Computed values

formula	symmetry	functional	root-mean-square Fermi velocity [10⁵ m/s]	plasma frequency along a [eV]	plasma frequency along b [eV]	plasma frequency along c [eV]
monoclinic Hf$_2$PtCu	P2$_1$/m, #11	r²SCAN	3.34	2.58	3.49	2.99